formula, space group, system, method, remark, result
uranium bismuth oxide UBi₂O₆, "P3̄m1, No. 164", -, HISS, -, calculated smallest direct gap 4.042 eV
magnesium boride MgB₄, "Pnma, No. 62", "(001) surface, t_film = 7.4 Å", HSE12s, -, calculated smallest direct gap 1.035 eV
Hg₅S₂Te₃, "I4̄m2, No. 119", "(100) surface, t_film = 6.7 Å", DFT (LDA), doubtful: the gap is so narrow that the bands may be crossed or inverted, calculated smallest direct gap 0.143 eV
mercury zinc selenide HgZn₃Se₄, "P3m1, No. 156", -, HISS, -, calculated smallest direct gap 1.546 eV; hole mass (harmonic mean over directions) 0.355 m_e
MgCd2ZnO4, C2/m, "(010) surface, 7.9 Å film", DFT-r2SCAN, -, calculated smallest direct gap 0.280 eV
InAl2P3, Cc, -, WC, -, calculated smallest direct gap 1.724 eV
rubidium silver chloride Rb₂AgCl₇, "C2/m, No. 12", -, DFT-PBEsol, -, calculated smallest direct gap 0.794 eV
scandium indium zinc selenide ScInZnSe₃, "P2₁/m, No. 11", "(010) surface, t_film = 3.9 Å", HSEsol, -, calculated smallest direct gap 2.782 eV
rubidium thallium gold iodide RbTlAu₂I₄, "I222, No. 23", "(010) surface, t_film = 4.3 Å", SCAN+rVV10, -, calculated smallest direct gap 3.148 eV
cesium potassium mercury antimonide Cs₂K₂HgSb₂, "R3̄m, No. 166", "(112̄0) surface, t_film = 15.2 Å", HISS, -, calculated smallest direct gap 1.159 eV
Al₃P₂Sb, "Imm2, No. 44", -, OFR2, -, calculated smallest direct gap 0.875 eV
delafossite CuO₂Y, "R3̄m, No. 166", "(101̄0) surface, t_film = 6.1 Å", DFT-HSE06, -, calculated smallest direct gap 0.438 eV
AlBaFSi, "P4/nmm, No. 129", "(100) surface, t_film = 8.4 Å", HISS, -, calculated smallest direct gap 0.631 eV
lanthanum yttrium indium telluride La₂YIn₃Te₆, "C2/m, No. 12", "(010) surface, t_film = 20.0 Å", r2SCAN+SOC, -, calculated smallest direct gap 0.813 eV
potassium platinum hydride K₂PtH₄, "P4₂/mnm, No. 136", "(100) surface, t_film = 13.9 Å", DFT-HSE06, -, calculated smallest direct gap 4.100 eV
scandium copper oxide ScCuO₂, -, "slab model of the (112̄0) surface, ~10 Å thick, outermost Sc replaced by Al", DFT-HSE06, -, calculated smallest direct gap 3.620 eV
ZrSnO4, C2/c, "(001) surface, 7.6 Å film", DFT-HSE06, -, calculated smallest direct gap 4.167 eV
Cs3K2AuAs2, R-3m, -, HISS, -, calculated smallest direct gap 2.170 eV
SnZrBr6, R-3, "(11-20) surface, 10.2 Å film", DFT-PBEsol, -, calculated smallest direct gap 1.965 eV
strontium calcium oxide SrCaO₂, "P4/mmm, No. 123", "(110) surface, t_film = 22.3 Å", DFT-r2SCAN, doubtful: two programs disagree under PBEsol, calculated smallest direct gap 3.035 eV
InAlPSb, Cc, "(010) surface, 17.0 Å film", PBEsol+D3(BJ), -, calculated smallest direct gap 1.172 eV
BiTe2, C2/m, "sheet, 1 layer", HISS, -, calculated smallest direct gap 1.791 eV; hole mass (harmonic mean over directions) 0.196 m_e
magnesium zinc selenide MgZn₄Se₅, "I4̄, No. 82", "(100) surface, t_film = 9.0 Å", DFT-HSE06, -, calculated smallest direct gap 2.224 eV
cadmium zinc sulfide CdZnS₂, "Pna2₁, No. 33", "(010) surface, t_film = 11.9 Å", DFT-r2SCAN, -, calculated smallest direct gap 2.487 eV